Calculated properties

WC run on SrAl2ZrO6 (R32) (remark: doubtful: it includes the strain energy of another functional's geometry) finished: formation energy per atom = -3.2 eV per atom
HSE06 run on Hf2RuPdBi2 (I-42d) finished: formation energy per atom = -0.6 eV per atom
PBEsol run on Sn7Pb7Si2 (No. 156) finished: formation energy per atom = 0.3 eV per atom
r2SCAN run on HfRh6Sn (No. 123) finished: formation energy per atom = -0.5 eV per atom